- ScHfCoZn (P4mm): DFT-PBEsol formation energy -0.35 eV/atom